Relaxed structures from a DFT study of Ir on In's site in In3AlAs4 (P-43m)

They can include metastable forms and reference structures, such as a clean host or a free molecule. Learned potentials proposed many of the starting structures, and made any amorphous part.

A periodic cell (Al12As48In35Ir, charge -1, atomic moments summing to 0.7 μB), relaxed in r2SCAN+rVV10:
96
Lattice="5.9727 11.9455 5.9727 5.9727 5.9727 -11.9455 -5.9727 11.9455 -5.9727" pbc="T T T"
As 1.183 19.349 -16.485
In 2.876 17.967 -14.986
As 1.428 16.476 -13.371
As 4.45 19.367 -13.387
As 4.49 25.279 -13.381
Al 0.011 17.941 -11.971
Al 5.902 17.944 -11.96
In 2.873 20.957 -11.983
In 3.111 8.987 -11.872
Al 0.029 11.93 -11.939
Al 5.972 11.918 -11.921
In -2.974 14.938 -11.947
In 2.982 14.917 -11.946
Al 5.952 23.888 -11.944
As 1.469 13.328 -10.491
As 7.378 13.388 -10.511
As -1.409 16.497 -10.528
As 4.516 16.498 -10.509
As 1.416 19.35 -10.496
As 7.361 19.36 -10.538
As 4.517 22.454 -10.528
As 4.795 10.372 -10.364
In 0.045 8.959 -8.954
Ir 6.18 8.955 -8.958
In 3.101 11.872 -8.977
In -0.003 14.903 -8.959
In 8.923 17.931 -8.983
In 5.973 26.875 -8.967
In 3.119 6.058 -8.94
In 8.83 11.887 -8.912
In 5.95 14.941 -8.948
In 2.968 17.927 -8.937
In 5.972 20.922 -8.942
In 2.994 23.895 -8.944
As 4.806 7.557 -7.547
As 1.471 10.521 -7.395
As 7.149 10.507 -7.394
As -1.461 13.37 -7.377
As 4.527 13.398 -7.372
As 1.388 16.494 -7.391
As 7.392 16.497 -7.399
As 4.547 19.349 -7.386
As 7.452 22.442 -7.367
As 1.424 22.462 -7.392
As 4.565 25.312 -7.388
Al 0.029 5.988 -5.971
In 3.105 8.941 -6.047
Al 0.004 11.937 -5.979
In 8.944 14.925 -5.97
In 2.961 14.954 -5.961
Al -0.067 17.894 -5.961
Al 5.995 17.936 -5.952
In 2.976 20.899 -5.959
Al 5.944 12.014 -5.892
In -3.098 14.878 -5.927
As 1.47 7.438 -4.579
As 10.517 16.472 -4.567
As 1.401 19.317 -4.561
As -1.458 10.542 -4.544
As 4.522 10.542 -4.512
As 1.401 13.392 -4.534
As 7.403 13.413 -4.488
As -1.521 16.477 -4.532
As 4.544 16.508 -4.538
As 7.457 19.355 -4.539
As 4.561 22.449 -4.542
In -2.981 5.973 -2.985
In 2.98 5.969 -3.002
In -0.001 8.969 -3.006
In 5.953 8.965 -2.977
In 2.958 11.968 -2.968
In -0.061 14.937 -2.984
In 2.976 17.926 -2.979
In -0.046 20.857 -3.008
In 2.992 23.88 -2.997
In 5.995 14.997 -2.948
As 1.429 22.404 -1.484
As 1.423 4.546 -1.44
As -1.417 7.391 -1.424
As 4.513 7.407 -1.424
As 1.387 10.541 -1.417
As 4.547 13.4 -1.426
As 1.403 16.489 -1.436
As 7.47 16.555 -1.429
As 4.561 19.348 -1.435
Al -0.016 23.819 -0.08
In 2.954 8.971 0
Al 5.965 11.951 0
In 2.974 14.945 0
In 2.994 20.897 -0.008
As 4.527 10.522 1.421
As 7.406 13.375 1.42
As 4.555 16.499 1.416
As 1.428 19.338 1.421
In 5.97 14.927 2.981
As 4.532 13.356 4.514

A periodic cell (Al12As48In35Ir, charge +1, atomic moments summing to 0.7 μB), relaxed in r2SCAN+rVV10:
96
Lattice="5.9727 11.9455 5.9727 5.9727 5.9727 -11.9455 -5.9727 11.9455 -5.9727" pbc="T T T"
As 1.267 19.523 -16.331
In 0.002 14.935 -14.933
In 2.941 17.974 -14.913
As 1.434 16.483 -13.372
As 4.501 25.293 -13.379
In 2.957 20.886 -11.964
Al 5.962 23.888 -11.954
Al 5.917 6.024 -11.912
In 3.011 8.971 -11.936
Al -0.001 11.952 -11.943
In 3.004 14.935 -11.942
Al 0.051 17.914 -11.922
Al 5.974 17.922 -11.941
As 4.704 10.447 -10.455
As 1.448 13.365 -10.512
As -1.417 16.495 -10.523
As 4.547 16.501 -10.509
As 1.437 19.35 -10.486
As 4.52 22.464 -10.536
In 3.034 6.027 -8.973
In -0.006 8.974 -8.962
Ir 5.884 8.977 -8.958
In 3.02 11.924 -8.956
In 8.904 11.913 -8.982
In 5.975 14.945 -8.955
In 8.947 17.929 -8.968
In 5.972 20.913 -8.961
In 2.982 23.896 -8.961
In 0 14.934 -8.936
In 3.003 17.923 -8.935
In 0.006 20.911 -8.94
As 4.726 7.494 -7.475
As 7.255 10.35 -7.548
As 1.427 10.527 -7.404
As -1.471 13.388 -7.373
As 4.542 13.384 -7.405
As 1.427 16.503 -7.386
As 7.403 16.504 -7.4
As 4.553 19.366 -7.385
As 1.432 22.473 -7.394
As 7.419 22.483 -7.396
As 4.545 25.324 -7.407
In 2.994 2.998 -5.981
Al 0.01 5.986 -5.996
In -2.998 8.976 -5.98
In 3.023 8.986 -6.003
Al 5.927 11.904 -6.006
Al -0.009 11.962 -5.968
In 2.984 14.94 -5.963
In 8.943 14.929 -5.981
Al 0 17.935 -5.956
Al 5.984 17.931 -5.969
In 2.983 20.917 -5.961
In -3.031 14.971 -5.94
As 1.452 7.417 -4.577
As 7.395 13.332 -4.588
As 4.544 10.516 -4.526
As -1.468 10.559 -4.543
As 1.427 13.38 -4.542
As -1.431 16.496 -4.537
As 4.552 16.504 -4.548
As 10.509 16.486 -4.543
As 1.422 19.371 -4.523
As 7.413 19.373 -4.539
As 4.538 22.481 -4.537
In 3.003 5.993 -2.996
In 0.006 8.992 -3.008
In 2.987 11.97 -2.977
In 0.002 14.941 -2.982
In 5.995 14.938 -3.018
In 2.987 17.929 -2.987
In -0.029 20.918 -2.961
In 2.966 23.903 -2.984
As 1.429 4.559 -1.454
As 7.438 16.519 -1.453
As -1.424 7.41 -1.449
As 4.546 7.409 -1.418
As 1.434 10.527 -1.425
As -1.425 13.382 -1.427
As 4.565 13.398 -1.437
As 1.43 16.5 -1.432
As 4.54 19.365 -1.432
As 1.401 22.51 -1.389
Al 0.03 5.996 -0.03
In 2.996 8.972 0.004
Al 5.977 11.956 -0.003
In 2.993 14.947 -0.011
As 1.421 7.42 1.423
As 4.547 10.536 1.433
As 1.43 13.392 1.42
As 7.403 13.39 1.417
As 4.553 16.509 1.409
As 1.415 19.356 1.413
In 5.973 14.946 2.963
In 2.988 17.935 2.962
As 4.539 13.399 4.526

A periodic cell (Al6As24In17Ir, charge +2), relaxed in HSE06 with forces of up to 0.11 eV/Å left:
48
Lattice="-5.9727 -5.9727 5.9727 -5.9727 5.9727 5.9727 -5.9727 0 -11.9455" pbc="T T T"
As -7.301 1.577 -7.536
As -10.55 4.584 -7.344
In -8.98 -2.937 -5.982
Al -11.896 -0.016 -5.958
Al -5.912 0.041 -6.005
In -8.958 3.034 -5.965
As -7.391 -1.394 -4.597
As -10.505 1.435 -4.549
As -4.553 1.456 -4.528
As -10.651 -4.384 -4.399
As -13.256 -1.573 -4.408
Ir -11.963 -2.976 -2.979
In -8.963 -0.021 -3.032
In -2.994 -0.008 -2.989
In -11.954 2.998 -2.989
In -5.995 2.983 -2.955
In -14.943 -0.022 -2.94
As -10.661 -1.571 -1.564
As -4.555 -1.438 -1.448
As -13.405 1.442 -1.423
As -7.442 1.396 -1.434
As -10.515 4.531 -1.424
In -8.959 -3.037 -0.022
Al -12.018 -0.014 -0.016
Al -5.989 -0.015 -0.016
Al -0.085 0.044 0.034
In -8.951 2.972 0.015
As -7.432 -1.44 1.396
As -1.452 -1.444 1.424
As -10.515 1.376 1.388
As -4.592 1.434 1.442
As -7.405 4.532 1.447
As -13.403 -1.402 1.463
In -5.964 -2.994 2.944
In -2.976 0.028 2.934
In -11.932 2.983 2.929
In -14.964 0.034 3.041
In -8.966 -0.026 2.983
In -5.999 2.985 3.039
As -7.409 -4.515 4.522
As -4.54 -1.407 4.512
As -13.34 1.435 4.528
As -10.505 -1.437 4.569
As -7.415 1.376 4.578
In -8.982 2.97 5.949
In -8.977 -3.035 5.986
Al -11.949 -0.016 5.986
As -10.488 1.392 7.399

A periodic cell (Al6As24In17Ir, charge +1, net moment 1 μB), relaxed in HSE06:
48
Lattice="-5.9727 -5.9727 5.9727 -5.9727 5.9727 5.9727 -5.9727 0 -11.9455" pbc="T T T"
In -8.872 0.091 -9
As -7.28 1.628 -7.474
In -8.959 -2.956 -6.03
Al -11.883 -0.034 -5.976
Al -5.944 0.062 -5.973
In -8.959 3.017 -5.931
As -7.414 -1.402 -4.588
As -10.645 -4.37 -4.507
As -13.202 -1.603 -4.458
As -10.512 1.421 -4.536
As -4.557 1.458 -4.501
Ir -11.917 -3.002 -2.989
In -14.869 -0.077 -2.986
In -9.018 -0.075 -2.994
In -2.988 -0.015 -2.996
In -11.945 3.006 -2.991
In -6.016 2.995 -2.946
As -10.701 -1.574 -1.493
As -16.48 -1.414 -1.404
As -4.546 -1.437 -1.438
As -13.376 1.423 -1.442
As -7.458 1.384 -1.439
As -10.533 4.565 -1.418
In -8.979 -3.009 0.005
Al -12.007 -0.014 0.017
Al -5.978 -0.002 -0.013
In -8.962 2.986 -0.004
As -7.415 -1.425 1.407
As -1.413 -1.412 1.406
As -10.518 1.406 1.404
As -4.549 1.442 1.417
As -7.396 4.529 1.432
As -13.429 -1.38 1.492
In -5.926 -2.979 2.934
In -8.959 -0.003 2.986
In -15.015 0.091 3.014
In -11.948 2.994 2.952
In -5.968 2.979 3.011
As -7.389 -4.518 4.485
As -4.489 -1.379 4.474
As -13.37 1.45 4.542
As -10.505 -1.427 4.56
As -7.392 1.391 4.574
Al -6.004 -5.929 5.944
In -8.937 -3.016 5.955
Al -11.945 0 5.978
In -8.956 2.981 5.964
As -10.459 1.382 7.402

A periodic cell (Al6As24In17Ir, net moment 2 μB), relaxed in HSE06:
48
Lattice="-5.9727 -5.9727 5.9727 -5.9727 5.9727 5.9727 -5.9727 0 -11.9455" pbc="T T T"
In -8.864 0.04 -8.966
As -7.221 1.517 -7.479
In -9.04 -2.989 -5.954
Al -11.893 0.019 -5.986
In -8.873 2.984 -5.993
Al -5.972 -0.008 -5.948
As -10.481 1.455 -4.56
As -10.693 -4.452 -4.459
As -13.163 -1.506 -4.462
As -7.449 -1.433 -4.543
As -4.56 1.436 -4.517
Ir -11.948 -2.987 -2.986
In -6.001 -2.992 -2.993
In -14.852 -0.043 -3.002
In -9.033 -0.044 -2.971
In -2.985 0 -2.987
In -11.943 2.989 -2.986
In -5.988 2.993 -2.949
As -10.729 -1.509 -1.513
As -16.437 -1.43 -1.426
As -4.552 -1.434 -1.44
As -7.434 1.396 -1.429
As -13.405 1.457 -1.411
As -10.523 4.53 -1.4
In -9.04 -2.981 -0.043
Al -11.995 0.018 0.015
Al -5.967 0.002 0.001
In -8.951 2.974 0.015
As -7.429 -1.44 1.394
As -10.52 1.418 1.435
As -4.508 1.43 1.425
As -7.391 4.535 1.441
As -13.396 -1.394 1.478
In -5.949 -2.982 2.948
In -15.021 0.041 2.994
In -8.956 -0.012 2.986
In -5.936 2.984 2.991
As -7.379 -4.538 4.516
As -4.518 -1.393 4.498
As -13.404 1.43 4.548
As -7.39 1.42 4.536
As -10.488 -1.436 4.579
In -8.873 -2.981 6.01
Al -11.95 0.002 5.976
In -8.965 2.974 5.953
As -10.479 1.397 7.4
As -7.392 4.527 7.374
Al -11.943 -0.007 11.925

A periodic cell (Al6As24In17Ir, charge -1, net moment 1 μB), relaxed in HSE06 with forces of up to 0.10 eV/Å left:
48
Lattice="-5.9727 -5.9727 5.9727 -5.9727 5.9727 5.9727 -5.9727 0 -11.9455" pbc="T T T"
In -8.826 0.065 -8.951
As -7.158 1.578 -7.553
In -9.078 -3.008 -5.958
Al -11.901 -0.012 -5.957
Al -6.03 0.018 -5.971
In -8.827 2.946 -6.02
As -10.735 -4.532 -4.56
As -10.475 1.459 -4.569
As -7.498 -1.419 -4.543
As -4.586 1.433 -4.521
As -13.093 -1.571 -4.409
Ir -11.728 -2.987 -2.992
In -6.042 -2.957 -2.975
In -14.804 -0.083 -3.024
In -3.001 0.004 -3.001
In -11.946 2.982 -2.995
In -9.08 -0.046 -2.931
In -5.989 3.002 -2.94
As -16.411 -1.483 -1.468
As -10.777 -1.427 -1.422
As -4.559 -1.427 -1.432
As -7.438 1.403 -1.422
As -13.408 1.46 -1.407
As -10.55 4.537 -1.394
In -9.08 -2.946 -0.038
Al -5.973 0.006 0.008
In -8.963 2.987 0.011
Al -11.996 0.077 0.08
As -7.432 -1.436 1.406
As -4.489 1.415 1.409
As -7.392 4.532 1.441
As -13.405 -1.391 1.491
As -10.523 1.47 1.486
In -5.944 -2.979 2.952
In -15.067 0.044 2.965
In -8.962 -0.006 3.003
In -5.928 2.95 2.971
As -7.383 -4.551 4.502
As -4.512 -1.377 4.485
As -13.449 1.441 4.546
As -10.484 -1.44 4.599
As -7.386 1.411 4.551
Al -5.955 5.896 5.878
In -8.827 -2.966 6.04
Al -11.965 0.014 5.969
In -8.977 2.963 5.958
As -10.48 1.38 7.41
As -7.397 4.522 7.359

A periodic cell (Al6As24In17Ir, charge -2, net moment 2 μB), relaxed in HSE06:
48
Lattice="-5.9727 -5.9727 5.9727 -5.9727 5.9727 5.9727 -5.9727 0 -11.9455" pbc="T T T"
In -8.861 0.068 -8.904
As -7.186 1.607 -7.59
As -10.494 -1.397 -7.414
Al -6.044 0.049 -6.019
In -8.859 2.911 -6.046
In -9.046 -3.033 -5.941
Al -11.958 -0.059 -5.909
As -7.47 -1.408 -4.556
As -10.493 1.437 -4.564
As -10.678 -4.527 -4.543
As -4.567 1.426 -4.546
As -13.152 -1.613 -4.371
Ir -11.686 -2.985 -2.986
In -6.032 -2.947 -2.979
In -14.827 -0.089 -3.044
In -2.997 0.011 -2.995
In -11.945 2.972 -2.998
In -9.061 -0.054 -2.935
As -16.435 -1.471 -1.462
As -10.695 -1.442 -1.426
As -4.555 -1.423 -1.422
As -13.402 1.444 -1.426
As -7.425 1.419 -1.44
As -10.539 4.554 -1.423
In -9.05 -2.933 -0.041
Al -11.966 0.044 0.04
Al -5.981 0.018 0.017
In -8.971 2.992 -0.007
As -13.402 -1.421 1.444
As -7.419 -1.437 1.427
As -4.498 1.418 1.42
As -7.401 4.533 1.437
As -10.526 1.473 1.476
In -15.026 0.04 2.926
In -11.956 -2.973 2.994
In -5.953 -2.977 2.992
In -8.965 0.004 3
In -5.94 2.954 2.981
As -7.404 -4.545 4.534
As -13.44 1.442 4.534
As -10.502 -1.438 4.573
As -7.391 1.41 4.562
Al -5.948 5.921 5.919
In -8.862 -2.933 6.05
Al -11.965 0.021 5.96
In -8.969 2.971 5.978
As -10.502 1.401 7.42
As -7.409 4.538 7.39

A periodic cell (Al6As24In17Ir, charge +4), relaxed in HSE06:
48
Lattice="-5.9727 -5.9727 5.9727 -5.9727 5.9727 5.9727 -5.9727 0 -11.9455" pbc="T T T"
As -7.245 1.578 -7.548
In -8.926 -2.937 -5.98
Al -11.894 -0.023 -5.965
Al -5.873 0.029 -6.017
In -9.005 3.034 -5.985
As -7.339 -1.402 -4.61
As -4.553 1.484 -4.557
As -10.5 1.399 -4.548
As -10.713 -4.375 -4.407
As -13.229 -1.583 -4.402
In -8.92 -0.036 -3.057
Ir -11.967 -2.978 -2.987
In -2.997 -0.006 -3.001
In -11.95 2.962 -3.003
In -5.998 2.968 -2.958
As -10.688 -1.583 -1.585
As -10.514 4.525 -1.465
As -4.552 -1.429 -1.447
As -13.402 1.411 -1.441
As -7.434 1.383 -1.433
In -8.918 -3.044 -0.025
Al -12.014 -0.019 -0.021
Al -5.984 -0.021 -0.013
Al -0.124 0.038 0.023
In -8.953 2.96 -0.001
As -13.39 -1.432 1.428
As -7.419 -1.439 1.398
As -10.515 1.365 1.372
As -7.41 4.536 1.43
As -4.611 1.434 1.457
In -5.963 -3.005 2.938
In -3.023 -0.007 2.922
In -11.898 2.978 2.929
In -14.918 0.006 3.028
In -8.97 -0.028 2.977
In -6.033 2.977 3.026
As -7.416 -4.487 4.532
As -4.551 -1.438 4.533
As -13.325 1.438 4.498
As -10.519 -1.434 4.557
As -7.414 1.364 4.584
As -4.628 4.575 4.599
In -8.991 2.959 5.95
In -9.025 -3.045 5.973
Al -11.959 -0.022 5.969
As -10.503 1.381 7.387
As -7.419 4.525 7.415
In -9.017 -0.033 9.019

A periodic cell (Al6As24In17Ir, charge -4), relaxed in HSE06:
48
Lattice="-5.9727 -5.9727 5.9727 -5.9727 5.9727 5.9727 -5.9727 0 -11.9455" pbc="T T T"
As -7.389 -1.408 -10.493
In -8.862 0.052 -8.819
As -7.149 1.566 -7.561
As -10.499 -1.423 -7.353
In -8.838 2.862 -6.066
Al -6.062 0.008 -5.986
In -9.059 -3.09 -5.869
Al -11.971 -0.018 -5.914
As -4.541 1.412 -4.559
As -7.47 -1.441 -4.513
As -10.487 1.434 -4.548
As -10.721 -4.438 -4.397
As -13.163 -1.546 -4.412
In -14.816 -0.059 -3.062
In -6.022 -2.965 -2.959
Ir -11.903 -2.947 -2.996
In -2.978 0.021 -2.977
In -11.935 2.958 -2.977
In -9.057 -0.06 -2.898
As -10.704 -1.536 -1.536
As -16.4 -1.449 -1.442
As -4.549 -1.41 -1.406
As -13.386 1.437 -1.406
As -7.38 1.445 -1.438
As -10.517 4.568 -1.429
In -9.049 -2.894 -0.064
Al -17.82 -0.01 0.023
Al -11.906 -0.013 -0.03
Al -5.958 0.052 0.047
In -8.956 3.001 -0.015
As -13.373 -1.438 1.394
As -7.405 -1.41 1.444
As -7.384 4.557 1.428
As -4.457 1.433 1.451
As -10.521 1.474 1.457
In -14.999 0.039 2.871
In -11.927 -2.957 2.961
In -5.97 -2.955 3.033
In -8.95 0.047 3.001
In -5.907 3.004 2.977
As -13.443 1.435 4.539
As -7.377 1.475 4.542
As -7.385 -4.563 4.577
As -10.5 -1.409 4.556
Al -11.95 0.051 5.951
In -8.949 3.003 6.004
In -8.85 -2.895 6.053
As -10.523 1.446 7.428

A periodic cell (Al6As24In17Ir, charge -3, net moment 1 μB), relaxed in HSE06:
48
Lattice="-5.9727 -5.9727 5.9727 -5.9727 5.9727 5.9727 -5.9727 0 -11.9455" pbc="T T T"
In -8.831 0.034 -8.885
As -7.161 1.514 -7.521
In -8.818 2.889 -6.051
Al -11.946 -0.007 -5.968
Al -6.066 -0.03 -5.961
In -9.082 -3.075 -5.92
As -10.476 1.435 -4.574
As -4.563 1.406 -4.553
As -13.349 4.534 -4.567
As -10.729 -4.484 -4.473
As -7.496 -1.468 -4.513
As -13.097 -1.547 -4.445
In -14.781 -0.081 -3.08
Ir -11.888 -3.007 -2.993
In -6.038 -2.989 -2.966
In -2.981 0.008 -2.998
In -11.934 2.95 -2.997
In -9.08 -0.068 -2.915
As -16.378 -1.471 -1.479
As -10.751 -1.51 -1.521
As -4.549 -1.432 -1.435
As -13.394 1.438 -1.419
As -7.4 1.417 -1.446
As -10.533 4.54 -1.42
In -9.088 -2.925 -0.082
Al -17.827 -0.047 -0.041
Al -11.933 0.008 -0.004
Al -5.954 0.024 0.016
In -8.955 2.981 -0.016
As -13.382 -1.422 1.432
As -7.419 -1.44 1.399
As -4.445 1.415 1.416
As -7.383 4.536 1.42
As -10.52 1.461 1.459
In -15.043 0.031 2.901
In -5.893 2.978 2.949
In -11.936 -2.971 2.982
In -5.957 -2.979 2.974
In -8.948 0.009 2.981
As -7.372 -4.569 4.53
As -4.524 -1.418 4.524
As -13.455 1.416 4.54
As -7.376 1.455 4.507
As -10.48 -1.436 4.563
Al -11.951 0.021 5.945
In -8.809 -2.922 6.04
In -8.951 2.979 5.968
As -10.494 1.407 7.402

A periodic cell (Al6As24In17Ir, charge +3, net moment 1 μB), relaxed in HSE06:
48
Lattice="-5.9727 -5.9727 5.9727 -5.9727 5.9727 5.9727 -5.9727 0 -11.9455" pbc="T T T"
As -7.265 1.577 -7.547
As -10.571 4.582 -7.344
In -8.947 -2.934 -5.982
Al -11.884 -0.018 -5.965
Al -5.881 0.036 -6.013
In -8.975 3.039 -5.976
As -7.356 -1.398 -4.606
As -10.493 1.419 -4.55
As -4.548 1.47 -4.537
As -10.674 -4.381 -4.399
As -13.229 -1.582 -4.404
Ir -11.958 -2.979 -2.985
In -8.933 -0.03 -3.049
In -2.99 -0.007 -2.995
In -11.945 2.981 -2.996
In -5.991 2.978 -2.954
In -14.961 -0.029 -2.931
As -10.672 -1.581 -1.578
As -4.546 -1.436 -1.448
As -13.399 1.427 -1.432
As -7.435 1.388 -1.437
As -10.506 4.526 -1.446
In -8.932 -3.048 -0.022
Al -12.011 -0.017 -0.018
Al -5.983 -0.021 -0.017
Al -0.102 0.045 0.03
In -8.946 2.965 0.007
As -13.392 -1.417 1.446
As -7.424 -1.442 1.396
As -10.509 1.372 1.381
As -7.404 4.532 1.44
As -4.6 1.433 1.45
In -5.957 -2.996 2.939
In -2.993 0.013 2.922
In -11.908 2.982 2.929
In -14.933 0.021 3.039
In -8.961 -0.027 2.981
In -6.01 2.983 3.034
As -7.406 -4.501 4.523
As -4.535 -1.422 4.52
As -13.323 1.436 4.513
As -10.502 -1.438 4.565
As -7.408 1.372 4.581
In -8.981 2.964 5.95
In -8.997 -3.048 5.979
Al -11.946 -0.022 5.981
As -10.487 1.386 7.396
As -7.416 4.525 7.407

A periodic cell (Al6As24In17Ir), relaxed in HSE06 with forces of up to 0.13 eV/Å left:
48
Lattice="-5.9727 -5.9727 5.9727 -5.9727 5.9727 5.9727 -5.9727 0 -11.9455" pbc="T T T"
In -8.839 0.081 -9.005
As -7.187 1.656 -7.621
As -10.449 -1.376 -7.467
In -9.033 -2.986 -5.967
Al -5.976 0.076 -6.023
In -8.857 2.994 -6.024
Al -11.864 -0.059 -5.926
As -10.746 -4.518 -4.589
As -7.463 -1.374 -4.582
As -10.458 1.451 -4.563
As -4.579 1.455 -4.52
As -13.131 -1.651 -4.362
Ir -11.66 -2.971 -2.982
In -6.025 -2.932 -2.988
In -14.821 -0.098 -2.986
In -3.008 -0.001 -3.003
In -11.945 2.984 -3.005
In -9.065 -0.063 -2.944
In -6.014 2.988 -2.933
As -10.779 -1.433 -1.375
As -4.55 -1.431 -1.426
As -7.464 1.39 -1.421
As -13.398 1.452 -1.411
As -10.54 4.545 -1.422
In -9.036 -2.954 -0.015
Al -5.988 -0.009 0
In -8.976 2.991 0.01
Al -12 0.088 0.108
As -7.425 -1.436 1.426
As -4.528 1.413 1.403
As -7.406 4.521 1.449
As -13.417 -1.389 1.497
As -10.516 1.473 1.497
In -5.928 -2.983 2.954
In -8.97 -0.019 3.017
In -15.056 0.073 2.968
In -5.968 2.92 2.986
As -7.393 -4.539 4.491
As -13.431 1.456 4.537
As -4.51 4.486 4.5
As -10.496 -1.456 4.599
As -7.387 1.362 4.594
Al -5.985 5.906 5.864
In -8.865 -3.001 6.025
Al -11.964 0.005 5.979
In -8.976 2.95 5.966
As -10.465 1.364 7.424
As -7.396 4.521 7.356

A periodic cell (Al6As24In17Ir, charge -2), relaxed in HSE06:
48
Lattice="-5.9727 -5.9727 5.9727 -5.9727 5.9727 5.9727 -5.9727 0 -11.9455" pbc="T T T"
In -8.785 0.047 -8.923
As -7.113 1.484 -7.478
In -8.78 2.918 -6.036
In -9.123 -3.052 -5.932
Al -6.052 -0.062 -5.914
As -10.458 1.458 -4.584
As -10.779 -4.51 -4.503
As -13.035 -1.503 -4.487
As -7.525 -1.48 -4.499
As -4.579 1.413 -4.527
In -14.75 -0.085 -3.07
Ir -11.9 -3.007 -2.996
In -6.047 -2.994 -2.957
In -2.981 0.009 -2.999
In -11.935 2.96 -2.997
In -5.976 2.998 -2.954
In -9.114 -0.073 -2.916
As -16.354 -1.482 -1.491
As -10.823 -1.48 -1.486
As -4.55 -1.435 -1.443
As -7.423 1.392 -1.439
As -13.411 1.459 -1.405
As -10.539 4.523 -1.395
In -9.123 -2.938 -0.082
Al -11.972 0.047 0.044
Al -5.949 0.014 0.009
In -8.949 2.971 -0.002
As -7.429 -1.451 1.378
As -4.43 1.417 1.405
As -7.382 4.533 1.425
As -13.394 -1.397 1.482
As -10.519 1.462 1.476
In -5.939 -2.981 2.936
In -15.086 0.041 2.938
In -5.882 2.976 2.937
In -8.945 -0.01 2.979
As -7.352 -4.562 4.502
As -4.508 -1.393 4.477
As -7.376 1.459 4.487
As -10.465 -1.445 4.581
As -13.466 1.417 4.551
Al -5.932 0.038 5.927
In -8.771 -2.939 6.036
Al -11.954 0.011 5.951
In -8.959 2.968 5.951
As -10.471 1.382 7.395
As -7.371 4.516 7.352
Al -11.868 -0.075 11.863

A periodic cell (Al6As24In17Ir, charge -1, net moment 3 μB), relaxed in HSE06:
48
Lattice="-5.9727 -5.9727 5.9727 -5.9727 5.9727 5.9727 -5.9727 0 -11.9455" pbc="T T T"
In -8.913 0.032 -8.926
As -7.29 1.533 -7.508
As -10.502 -1.419 -7.4
Al -5.987 0.03 -6.004
In -8.913 2.956 -6.01
Al -11.929 -5.941 -5.939
In -9.001 -3.016 -5.937
Al -11.945 -0.03 -5.933
As -7.416 -1.418 -4.562
As -10.498 1.434 -4.548
As -4.539 1.436 -4.547
As -10.626 -4.436 -4.434
As -13.262 -1.532 -4.439
Ir -11.945 -2.981 -2.985
In -5.987 -2.984 -3.006
In -14.884 -0.045 -3.003
In -9.001 -0.045 -2.971
In -2.985 0.006 -2.987
In -11.942 2.981 -2.986
As -10.626 -1.532 -1.534
As -16.471 -1.415 -1.408
As -4.545 -1.433 -1.434
As -13.387 1.435 -1.423
As -7.412 1.418 -1.444
As -10.51 4.547 -1.431
In -8.999 -2.963 -0.048
Al -11.941 -0.03 -0.038
Al -5.972 0.01 0.007
In -8.956 2.981 -0.005
As -13.386 -1.42 1.427
As -7.412 -1.44 1.419
As -1.431 -1.428 1.432
As -10.517 1.418 1.419
As -4.526 1.431 1.439
As -7.397 4.537 1.436
In -11.95 -2.98 2.982
In -5.962 -2.981 2.99
In -14.973 0.034 2.952
In -8.956 -0.002 2.986
In -5.951 2.99 3.006
As -7.402 -4.538 4.546
As -13.387 1.431 4.534
As -10.503 -1.437 4.555
As -7.394 1.418 4.554
In -8.915 -2.962 6.017
Al -11.945 0.009 5.969
In -8.958 2.981 5.975
As -10.501 1.417 7.416

A periodic cell (Al6As24In17Ir, charge +2), relaxed in DD-RSH-CAM:
48
Lattice="-5.9727 -5.9727 5.9727 -5.9727 5.9727 5.9727 -5.9727 0 -11.9455" pbc="T T T"
As -7.291 1.584 -7.545
As -10.559 4.593 -7.337
In -8.983 -2.931 -5.972
Al -11.889 -0.019 -5.953
Al -5.906 0.05 -6.012
In -8.955 3.04 -5.976
As -7.383 -1.384 -4.603
As -10.498 1.439 -4.555
As -4.556 1.459 -4.526
As -10.661 -4.375 -4.389
As -13.242 -1.58 -4.4
Ir -11.964 -2.977 -2.979
In -8.968 -0.028 -3.036
In -2.995 -0.008 -2.99
In -11.954 2.992 -2.988
In -5.998 2.987 -2.951
In -14.938 -0.03 -2.936
As -10.673 -1.579 -1.573
As -4.556 -1.44 -1.447
As -13.412 1.445 -1.417
As -7.446 1.389 -1.436
As -10.517 4.53 -1.425
In -8.964 -3.042 -0.029
Al -12.024 -0.018 -0.023
Al -5.991 -0.018 -0.018
Al -0.091 0.054 0.042
In -8.954 2.969 0.013
As -7.436 -1.442 1.391
As -10.521 1.369 1.383
As -4.599 1.432 1.44
As -7.405 4.53 1.446
As -13.407 -1.398 1.463
In -5.961 -2.991 2.941
In -2.974 0.034 2.929
In -11.931 2.984 2.926
In -14.967 0.04 3.043
In -8.967 -0.027 2.984
In -5.998 2.986 3.042
As -7.407 -4.513 4.52
As -4.535 -1.402 4.512
As -13.333 1.433 4.529
As -10.501 -1.439 4.576
As -7.409 1.37 4.583
In -8.971 -3.04 5.994
Al -11.947 -0.019 5.989
In -8.979 2.967 5.951
As -10.485 1.386 7.402
As -7.422 4.528 7.398

A periodic cell (Al6As24In17Ir, charge +1, net moment 1 μB), relaxed in DD-RSH-CAM:
48
Lattice="-5.9727 -5.9727 5.9727 -5.9727 5.9727 5.9727 -5.9727 0 -11.9455" pbc="T T T"
In -8.869 0.099 -9
As -7.268 1.642 -7.479
In -8.962 -2.951 -6.019
Al -11.877 -0.038 -5.969
Al -5.939 0.069 -5.984
In -8.955 3.023 -5.942
As -7.409 -1.39 -4.593
As -10.661 -4.367 -4.515
As -13.188 -1.616 -4.453
As -10.504 1.423 -4.54
As -4.558 1.46 -4.505
Ir -11.907 -3.002 -2.988
In -5.978 -2.975 -3.024
In -14.861 -0.086 -2.984
In -9.027 -0.085 -2.993
In -2.987 -0.012 -2.996
In -11.944 3.002 -2.992
In -6.016 2.996 -2.945
As -10.718 -1.576 -1.484
As -16.487 -1.408 -1.405
As -4.545 -1.439 -1.438
As -13.381 1.426 -1.438
As -7.461 1.377 -1.443
As -10.531 4.565 -1.422
In -8.982 -3.009 -0.004
Al -12.012 -0.01 0.018
Al -5.98 -0.005 -0.017
In -8.963 2.984 -0.007
As -7.417 -1.428 1.403
As -1.415 -1.413 1.41
As -10.522 1.405 1.404
As -4.556 1.437 1.417
As -7.396 4.527 1.432
As -13.431 -1.377 1.493
In -5.925 -2.976 2.934
In -8.959 -0.005 2.986
In -15.021 0.1 3.009
In -5.97 2.977 3.013
As -7.386 -4.516 4.488
As -4.486 -1.375 4.477
As -13.366 1.445 4.541
As -10.503 -1.43 4.566
As -7.388 1.383 4.58
Al -6.008 -5.929 5.947
In -8.934 -3.018 5.966
Al -11.943 -0.001 5.981
In -8.956 2.978 5.967
As -10.455 1.375 7.408
